Computed values

Crystal, Space group, Case, Functional, Remark, Result, measured
TiSi4TaC6, P3m1, +1.2% biaxial strain in the (10-10) plane, LDA, "doubtful: the average over energy may be far from the value at the Fermi level itself, and can even change the other way", "near-Fermi-level density of states (DOS, window half-width ≈ 0.4 eV) 0.186 states/eV per atom", -
orthorhombic Y₂Sc₂As₃S, Cmmm, -, WC, -, "near-Fermi-level density of states (DOS, window half-width ≈ 0.4 eV) 0.276 states/eV per atom", -
rhombohedral Sn₄Ge₃Pb₂Si, R3m, -, rev-vdW-DF2, -, "near-Fermi-level density of states (DOS, window half-width ≈ 0.4 eV) 0.202 states/eV per atom", -
FeTaTe3, P21/m, -, r²SCAN+D3(BJ), -, "near-Fermi-level density of states (DOS, window half-width ≈ 0.4 eV) 0.506 states/eV per atom; spin polarization near the Fermi level -35.73 %; highest spin moment of any atom 2.731 μ_B", -
Mn3Si, Pm-3n, -, LDA, -, "near-Fermi-level density of states (DOS, window half-width ≈ 0.4 eV) 1.512 states/eV per atom; spin polarization near the Fermi level 12.17 %; highest spin moment of any atom 0.284 μ_B", "Mn3Si (DO3, Fm-3m): ordered moment 1.72 μB (for Mn, B site)"
Ti6ReMoNi4, I4/mmm, -, SOGGA, -, "near-Fermi-level density of states (DOS, window half-width ≈ 0.4 eV) 1.032 states/eV per atom", -
TiNb2AlC2, P63/mmc, -, GGA-PBEsol, -, "near-Fermi-level density of states (DOS, window half-width ≈ 0.4 eV) 0.303 states/eV per atom; VRH shear modulus G 134.3 GPa; modulus of elasticity (Hill average) 329.8 GPa; elastic stiffness constant C11 368.7 GPa; elastic stiffness constant C12 108.4 GPa; elastic stiffness constant C13 130.9 GPa", -
rhombohedral La₃RuBi, R3m, -, GGA-PBEsol, -, "near-Fermi-level density of states (DOS, window half-width ≈ 0.4 eV) 0.858 states/eV per atom; maximum zone-centre phonon frequency ω_max of the modelled cell 211.2 1/cm", -
MnGaSn, I4mm, +1.5% biaxial strain in the (001) plane, r²SCAN, -, "near-Fermi-level density of states (DOS, window half-width ≈ 0.4 eV) 0.533 states/eV per atom; maximum zone-centre phonon frequency ω_max of the modelled cell 173.6 1/cm; highest spin moment of any atom 3.982 μ_B", -
hexagonal BaPt₅, P6/mmm, -, GGA-PBEsol, -, "near-Fermi-level density of states (DOS, window half-width ≈ 0.4 eV) 0.682 states/eV per atom", -
orthorhombic Yb₂AgRu₃Si₄, C222, -, r²SCAN-L, -, "near-Fermi-level density of states (DOS, window half-width ≈ 0.4 eV) 0.513 states/eV per atom; enthalpy of mixing ΔH_mix from the I4/mmm end members YbRu₂Si₂ and YbAg₂Si₂ 34.64 meV per atom", -
hexagonal CuS, P6₃mc, -, SCAN, -, "near-Fermi-level density of states (DOS, window half-width ≈ 0.4 eV) 0.771 states/eV per atom", -
tetragonal Ta₈AlGaGe₂, P422, -, HSE12s, -, "near-Fermi-level density of states (DOS, window half-width ≈ 0.4 eV) 0.449 states/eV per atom", -
V2W, C2/m, -, HSE, -, "near-Fermi-level density of states (DOS, window half-width ≈ 0.4 eV) 0.828 states/eV per atom; maximum zone-centre phonon frequency ω_max of the modelled cell 323.1 1/cm", -
ScRh2Si2, Fmmm, -, LAK, -, "near-Fermi-level density of states (DOS, window half-width ≈ 0.4 eV) 0.386 states/eV per atom", -
monoclinic Sc₆As₂PS₃, C2/m, -, r²SCAN+SOC, -, "near-Fermi-level density of states (DOS, window half-width ≈ 0.4 eV) 0.390 states/eV per atom", -